r²SCAN+rVV10 run on monoclinic SnPt2ReS8 [Cm] (remark: doubtful: it includes the strain energy of another functional's geometry) finished: formation energy from the elements = -0.45 eV per atom
PBE+D3(BJ) run on hexagonal WZrS4 [P-6m2], +3% biaxial strain in the (0001) plane finished: strain energy = 25.03 meV per atom, half-trace of the in-plane stress tensor (compression negative) = 6.543 GPa
PET-MAD-S 1.6 (machine-learned potential) run on rhombohedral TiCrC2 [R-3m], +0.8% biaxial strain in the (0001) plane finished: strain energy = 1.961 meV per atom, half-trace of the in-plane stress tensor (compression negative) = 4.235 GPa
B3LYP run on ScAl2N3 [Cm], on the lattice of GaAl2N3 finished: calculated Eg (direct) = 5.561 eV
GGA-PBE run on cubic Co3CdN [Pm-3m] finished: formation energy from the elements = 0.03 eV per atom
MACE-MPA-0 (machine-learned potential) run on orthorhombic Mn2FeCo3Ni6 [Pmm2], +1.6% biaxial strain in the (001) plane, other dimensions held finished: strain energy = 6.867 meV per atom, half-trace of the in-plane stress tensor (compression negative) = 5.849 GPa
PET-MAD-S 1.6+D3(BJ) (machine-learned potential) run on monoclinic Zn8S7Se [Pm], +1.5% uniaxial strain along [010] finished: volume per atom = 19.8 A^3/atom
GGA-PBE run on trigonal Mg4SeTe3 [P3m1], -1% biaxial strain in the (0001) plane finished: calculated Eg (direct) = 1.924 eV
GGA-PBEsol run on CuAu-ordered Ga2AsSb [P-4m2], on the lattice of Al2AsSb (remark: doubtful) finished: second-order elastic constant C13 = 40.61 GPa, second-order elastic constant C33 = 91.43 GPa, second-order elastic constant C44 = 41.88 GPa
GGA-PBE run on tetragonal CsKF2 [P4/mmm] finished: ρ = 3.502 g cm⁻³, nearest-neighbor distance averaged over all atoms = 2.912 Å, unit cell dimension a = 4.135 Å, lattice parameter c = 5.823 Å, ⟨d⟩ from the K site to its 6 NNs = 2.920 Å
GGA-PBEsol run on orthorhombic hafnium germanate (HfGeO4) [Cmmm] finished: static k value = 20.4
GGA-PBEsol run on monoclinic SiGe5N8 [Pm] finished: conduction-band effective mass = 0.29 m_0
GGA-PBE run on tetragonal PbCaSn2O6 [P4/mmm] finished: conduction-band effective mass = 0.22 m_0
PBE+D3 run on β-indium(II) selenide, started as P63/mmc finished: volume per atom = 30.3 A^3/atom
GGA-PBEsol run on Mn3Ni3SbP2 [P-6], on the lattice of Mn3Ni3AsP2 finished: electronic density of states near the Fermi level (within about 0.2 eV) = 0.626 states/eV per atom, spin polarization near the Fermi level = -62.50 %, largest local spin magnetic moment μ_spin = 2.260 μB
GGA-PBEsol run on MnCo3 [P4/mmm], +2% biaxial strain in the (001) plane finished: volume per atom = 11.2 A^3/atom